Simulation summary

gaseous AlH3(C2H4), name: (ethylene)trihydridoaluminium; r²SCAN-D4//ωB97X-D3(BJ) (remark: not checked against measurements); vertical ionisation energy (VIE) 10.06 eV; adiabatic ionization potential with rearrangement of the cation 7.49 eV; EA_adiab 0.95 eV; anion VDE 2.14 eV
the aqueous equilibrium [Fe(C3H4N2)(H2O)5]³⁺ + C3H4N2 ⇌ [Fe(C3H4N2)2(H2O)4]³⁺ + H2O, ligand, in any protonation state: imidazole; r²SCAN-D4/SMD//B3LYP-D4 with no outer waters (remark: the same calculation in ωB97M-V/SMD missed its lab check; the method's mean absolute error on like measurements is 8.8 log units); log stability constant (log₁₀ K) at 25 °C 5.8
gas-phase reaction Al(N(CH3)2)(CH3)2 → Al(N(CH3)2)(CH3) + CH3; r²SCAN-D4//PBE0-D3(BJ) (remark: not checked against measurements); ΔH_rxn at 298 K 322.0 kJ/mol
NH3 adsorbed on β-Si3N4(0001) with 6.0 NH2 and 6.0 NH per nm², coverage 0.67 per nm², intact; r²SCAN+rVV10 (remark: not checked against measurements); ΔE_ads (negative means binding) -0.30 eV
gas-phase reaction NiMe2(tmeda) → NiMe2 + tmeda, tmeda: tetramethylethylenediamine; PBE0-D3(BJ); interatomic distance from nickel to the nitrogen atom of the leaving ligand in the reactant 2.069 Å; sum of Wiberg-Mayer bond orders to the leaving ligand 0.41; Q_Bader(L), L = leaving ligand, reactant geometry 0.18 e; vertical bond dissociation energy, electronic energy only 294 kJ/mol
amorphous In-Ga-Zn oxide (In:Ga:Zn = 3:1:1), In atom (neighbours O at 2.11, 2.12, 2.15, 2.18 and 2.24 Å; nearest metal Ga at 3.00 Å; 2.11 Å from the defect) at an O vacancy (charge +1; the missing O was bonded to 3 In; nearest metals In at 2.0 Å, In at 2.1 Å, In at 2.3 Å, In at 3.3 Å and Ga at 3.6 Å); HSE06 on r²SCAN geometries (remark: not checked against measurements; a learned potential made the glass; it may ionize in a larger cell; this method's Ga and In couplings were 30 to 70% too small in two measured radicals; the isotropic part lacks core polarization; this form is never the stable one in HSE06); isotropic hyperfine interaction with the indium-115 nucleus 1231 MHz; ¹¹⁵In A-tensor principal value (smallest by absolute value) 1192 MHz; second-strongest principal hyperfine coupling to the indium-115 nucleus 1195 MHz; principal hyperfine parameter Aii of ¹¹⁵In (largest in magnitude) 1305 MHz
Ge–H bond cleavage in the germanium cluster model GeH(GeH3)2-H by HF2⁻ in aqueous solution, 1 further explicit water, etchant at 1 mol/L, direct path with no adduct; PBE0-D3(BJ)/SMD//B3LYP-D4 (remark: this method missed its lab check; with so few waters the separated reactants lie too high, so the etchant seems too reactive; ωB97M-V's barriers for Ge and SiGe are far above those from measured etch rates); Δ‡G at 25 °C (greatest increase from the reactants or any preceding local minimum) 133.9 kJ/mol; lg(k/s⁻¹) per bond from Eyring theory at 25 °C and c(etchant) = 1 mol/L -10.7
a regular Zn-O bond near the interface of amorphous HfO2 on amorphous In3GaZn2O8, 0.9 Å into the amorphous HfO2 from interface 1, total charge 0, reaction: Zn-O + H2 → Zn-H + H-O; r²SCAN + transition-state theory with a kT/h prefactor (remark: one path at one site in one model; the bonds that change differ from those named; not checked against measurements); log10 of the ZPE-corrected forward rate constant in s⁻¹ at 125 °C 0.7; log10 of the ZPE-corrected forward rate constant in s⁻¹ at 400 °C 5.9; decadic logarithm of the ZPVE-corrected rate constant of the reverse reaction in s⁻¹ at 125 °C 4.2; decadic logarithm of the ZPVE-corrected rate constant of the reverse reaction in s⁻¹ at 400 °C 8.0
Ru(0001) (clean surface), reaction Hf(NMe2)4 → C8H23HfN4* + H* (by C-H scission; Hf(NMe2)4 = tetrakis(dimethylamido)hafnium) at a full inhibitor layer of thiophene (bound by thiophene → C4H4S*; 2.5 per nm²), less one molecule per cell,, A = 1.57 nm², P = 10 Pa; transition-state theory on r²SCAN+rVV10 (remark: not checked against measurements; assumes that the H is carried off; with estimated vibrations); log10 of the net rate per site in s⁻¹ at 150 °C, ignoring competing reactions 4.1; log10 of the net rate per site in s⁻¹ at 250 °C, ignoring competing reactions 4.1; log10 of the net rate per site in s⁻¹ at 350 °C, ignoring competing reactions 3.9
Co (P63/mmc, #194), [1-100]-oriented open step edge on the (0001) face, non-reconstructed (11-28) vicinal with single-height steps separating terraces of width 4.9 Å, per-step average over the alternating pair; RPBE on rescaled PBEsol geometries (remark: such dipoles came out smaller than the few measured ones); electric dipole moment of one repeat length of step (positive for work function change ΔΦ < 0) 0.343 D
bimolecular surface reaction of MoCl5 and AlH3 adsorbates to AlH3Cl and MoCl4 adsorbates on the (110) face of molybdenum; harmonic transition-state theory on RPBE//rev-vdW-DF2 (remark: only an estimate, as no saddle converged); base-10 logarithm of the per-site forward rate constant in s⁻¹ at 200 °C and unit coverages 6.6; base-10 logarithm of the per-site forward rate constant in s⁻¹ at 300 °C and unit coverages 7.7; base-10 logarithm of the per-site forward rate constant in s⁻¹ at 400 °C and unit coverages 8.4
gaseous SeO(OH), name: hydroxooxoselenium; ωB97X-D3(BJ); shortest center-to-ligand Se-O distance 1.621 Å; longest centre–ligand distance r_max(Se–O) 1.778 Å; angle between two Se–O bonds 105 deg
amorphous ternary oxide containing indium and gallium in a mole ratio of 1 to 1, O atom (bonded to 1 In and 2 Ga; 2.81 Å from the defect) at an O vacancy holding one H (charge -1; as H on metal; the missing O was bonded to 1 In and 2 Ga; nearest metals Ga at 1.9 Å, Ga at 2.1 Å, In at 2.2 Å, In at 3.5 Å and Ga at 3.7 Å); r²SCAN (remark: such values missed their lab check; a learned potential made the glass; metals trap two of the electrons, and in HSE06 such forms are almost never as stable as charge +1); ¹⁷O C_Q 5.05 MHz; asymmetry parameter η of the electric field gradient tensor 0.25
amorphous oxide with a metal composition of In:Ga:Zn = 1:1:2, In atom (neighbours O at 2.06, 2.09 and 2.09 Å; nearest metal Zn at 3.05 Å; 1.82 Å from the defect) with the most spin in its sphere at an O vacancy (charge +1; the missing O was bonded to 1 In, 1 Ga and 2 Zn; nearest metals In at 1.8 Å, Zn at 2.4 Å, Zn at 2.4 Å, Ga at 2.7 Å and Zn at 3.4 Å); HSE06 on r²SCAN geometries (remark: a learned potential made the glass; this form is never the stable one in HSE06); spin-up minus spin-down s-electron count in the atomic PAW sphere 0.171 electrons; p component of the local spin magnetization in the PAW sphere 0.109 electrons; d component of the site-projected spin magnetisation (PAW sphere) 0.001 electrons
C (Fd-3m), Ca on C's site, charge -2, no free-carrier scattering, 1e20 defects/cm³; r²SCAN + T-matrix and Boltzmann transport (remark: this method missed its lab check on dopants that give free carriers); mean phonon relaxation rate due to defect scattering at 4 THz 960 ns⁻¹; mean phonon relaxation rate due to defect scattering at 6 THz 31 ns⁻¹; mean phonon relaxation rate due to defect scattering at 8 THz 29 ns⁻¹; mean phonon relaxation rate due to defect scattering at 12 THz 75 ns⁻¹; mean phonon relaxation rate due to defect scattering at 16 THz 160 ns⁻¹; mean phonon relaxation rate due to defect scattering at 24 THz 140 ns⁻¹
zinc and silicon co-doped zinc blende AlN, 4.17 at.% Zn and 4.17 at.% Si on the cation sublattice, unstressed, disorder represented by a single Al44Zn2Si2N48 quasirandom cell; r²SCAN+rVV10; cell volume normalized per cation site 20.79 Å3
wurtzite-structure Al0.75Sc0.25N with 12.5% cation-site occupancy by hafnium and 4.17% charge-compensating metal-site vacancies, unstressed, disorder represented by a single Al28Sc12Hf6N48 quasirandom cell; r²SCAN+rVV10; cell volume normalized per cation site 23.22 Å3; unit-cell c/a ratio 1.451; average internal parameter u 0.4185
CoSi2 (Fm-3m, #225); PBEsol on r²SCAN geometries; formation energy -0.58 eV atom⁻¹; vs measured: formation enthalpy = -24.6 kcal/mol (298 K)
hydroxylated monoclinic HfO2(-111), with 2.3 terminal OH and 2.3 bridging OH per nm², C atom (bonded to H and 2 C; one of 5 alike) of intact adsorbed SiPh(OMe)3, coverage 0.76 per nm²; PBEsol ΔSCF on r²SCAN+rVV10 geometries (remark: its lab check passed, but had no case like this); C 1s BE (vs. E_vac of the adsorbate-free surface, one-point calibration to experiment) 289.43 eV
amorphous SiO2 with 4.1 OH per nm², pentakis(dimethylamido)tantalum adsorbed on a full inhibitor layer of acetic acid (bound by AcOH + OH* → C2H3O2* + H2O; 3.4 per nm²), 1.45 nm² cell; optB88-vdW//r²SCAN+rVV10 (remark: not checked against measurements; one patch of a glass that a learned potential made; the slab has a lower form); energy of molecular adsorption, with negative values meaning bound -1.04 eV
the Σ5 (310)[001] symmetric tilt grain boundary in fcc Cu, pulled along its normal at 0 K with the lateral lattice held, 40-site bicrystal 3.6 Å across at its narrowest with boundaries 12 Å apart; r²SCAN (remark: not checked against measurements); change in the ideal tensile strength from the perfect crystal's (that being pulled the same way in its smallest cell) -27.0 %
self-standing TiO2(010) film of 4 cationic layers derived from the bulk brookite structure, Miller indices referred to a 9.2 × 5.4 × 5.1 Å cell, clean surface; PBEsol in Quantum ESPRESSO on r²SCAN+rVV10 geometries (remark: not checked against measurements); surface energy σ (mean of both faces) 0.96 J/m²
transition state of the gas-phase reaction Al(CH3CH(CH3)O)(CH3)2 + SiCl(OSiH3)3 → Al(CH3)2Cl + Si(OSiH3)3(OCH(CH3)2), singlet path; second reactant: a molecular model of a chloride; surface modeled: silica; ωB97X-D3(BJ); breaking Al–O bond length 1.77 Å; Mayer bond order (MBO) of the Al–O bond being broken 0.79; breaking Si–Cl bond length 2.13 Å; Mayer bond order (MBO) of the Si–Cl bond being broken 0.89; r(Al–Cl) for the bond being formed 2.44 Å; MBO(Al···Cl) for the bond being formed 0.41
(10-10)-plane 180° domain wall of wz-AlN, m-plane IDB*, -2% basal-plane biaxial strain; HSE06 on r²SCAN+rVV10 geometries (remark: not checked against measurements; small changes of the gap are unreliable); calculated energy gap (of a single domain, on the supercell's k-mesh) 6.02 eV; calculated energy gap (with the walls, on the supercell's k-mesh) 5.93 eV; VBM position relative to the single-domain VBM 0.06 eV; CBM relative to the single-domain CBM -0.03 eV
α-Al2O3 (R-3c), Os on Al's site, net spin 1 μB at charge -2 and 0 μB at charge -3; HSE06 (remark: one charge is never the lowest (negative U); one vibration describes it poorly; such values missed their lab check); dimensionless Huang–Rhys coupling constant S for the defect relaxing in charge state -2 from its charge -3 geometry 64; energy of the effective phonon mode at charge -2, 1D configuration coordinate for the -2/-3 transition 38 meV; energy of the effective phonon mode at charge -3, 1D configuration coordinate for the -2/-3 transition 47 meV
amorphous oxide with a metal composition of In:Ga:Zn = 3:1:2, O atom (bonded to 3 In and 1 Zn; 2.95 Å from the defect) at an O vacancy (charge +2; the missing O was bonded to 2 In and 2 Zn; nearest metals Zn at 1.9 Å, In at 2.2 Å, In at 2.3 Å, Zn at 2.5 Å and In at 3.6 Å); r²SCAN (remark: such values missed their lab check; a learned potential made the glass); ¹⁷O C_Q 3.23 MHz; asymmetry parameter η of the electric field gradient tensor 0.64
CF3Br⁺ → F⁺ + CF2Br in the gas phase; ωB97M-V//ωB97X-D3(BJ) (remark: not checked against measurements; a structure keeps a stray imaginary mode); 0 K dissociation energy 11.45 eV
bare Ir(111) slab, C atom (bonded to F and 2 C, and to Ir of the surface; one of 2 alike) of intact adsorbed hexafluorobutadiene, θ = 0.98 nm⁻²; RPBE ΔSCF on r²SCAN+rVV10 geometries (remark: its lab check passed, but had no case like this); binding energy of the C 1s photoemission line (zero at the Fermi level, calibrated using one measured line) 285.35 eV
W(110) (clean surface), reaction [C5H4N]* + HfI4 → I* + [C5H4N]HfI3* at a full inhibitor layer of pyridine (bound by pyridine → C5H4N* + ½ H2; 4.7 per nm²), A = 1.48 nm² per cell; rev-vdW-DF2//r²SCAN+rVV10 (remark: not checked against measurements; from a constrained structure, not a true saddle); ΔE‡ relative to the separated reactants 1.24 eV; reaction barrier from the adsorbed state 1.67 eV
a 4-atom Cu cluster on bare monoclinic ZrO2(-111), unreacted with the surface; HSE06+D3(BJ)//r²SCAN+rVV10 (remark: the same calculation in r2SCAN+rVV10 missed its lab check); energy of the heaped or upright form less the flat-lying form 0.34 eV
Pca21-phase ZrO2 doped with 6.25% Al and 6.25% Gd (cation-site basis) and containing 3.12% compensating O vacancies (O-site basis), mechanically free, single Zr28Al2Gd2O62 SQS, monodomain, long axis as 1, polarization as 3, sign of P taken from the fluorite reference; r²SCAN (remark: not checked against measurements; a more distorted form of the stress-free polar phase is lower); piezoelectric constant e33 -1.90 C/m²; piezoelectric constant e31 -1.90 C/m²; piezoelectric constant e32 -1.69 C/m²; piezoelectric constant e15 -0.26 C/m²; piezoelectric constant e24 0.84 C/m²
bare TiN(100) slab, reaction SiMe3(OMe) → C4H11OSi* + H* (by C-H scission, with the H going to the surface's N; SiMe3(OMe) = methoxytrimethylsilane), A = 1.16 nm², P = 10 Pa; transition-state theory on r²SCAN+rVV10 (remark: this method missed its lab check on sticking probabilities; with estimated vibrations); log10 of the frequency factor for reaction of the adsorbed molecule in s⁻¹ at 250 °C 12.5; decadic logarithm of the rate coefficient in s⁻¹ for reaction out of the adsorbed state at 250 °C 4.1